First-principles data

According to HSE06, O vacancy with added H near the amorphous SiO2/amorphous InGaZnO4 interface (model 2) (0.5 Å into the amorphous InGaZnO4 from interface 2) (remark: one site in one model; the defect moves or rebonds away from this site; a lower structure may be missing; not checked against measurements) has a binding energy (positive if bound) relative to a free H atom (Fermi level at the CBM of amorphous InGaZnO4) of 2.35 eV.

According to HISS, substitutional germanium (Ge_Ga) with additional hydrogen near the a-Al2O3/a-InGaZnO4 heterointerface (2.2 Å into the amorphous InGaZnO4 from interface 1) (remark: one site in one model; not checked against measurements) has a binding energy (positive if bound) relative to a free H atom (Fermi level at the VBM of amorphous InGaZnO4) of 6.38 eV, a binding energy (positive if bound) relative to a free H atom (Fermi level at mid-gap of amorphous InGaZnO4) of 4.60 eV and a binding energy (positive if bound) relative to a free H atom (Fermi level at the CBM of amorphous InGaZnO4) of 2.83 eV.